First-principles data

| Formula | Symmetry | Functional | Result |
|---|---|---|---|
| rhombohedral dialuminum triselenide (Al2Se3) | R-3 | PET-OMAD-S+D3(BJ) (machine-learned potential) | mean lattice thermal conductivity at 300 K 4.548 W/(m K); lattice thermal conductivity across the c axis at 300 K 5.040 W/(m K); lattice thermal conductivity along the c axis at 300 K 3.564 W/(m K); mean lattice thermal conductivity at 300 K with a single isotope of each element 4.606 W/(m K) |
| rhombohedral AcRhH6 | R-3m | PET-OMat-S (machine-learned potential) | formation energy -0.5 eV/atom |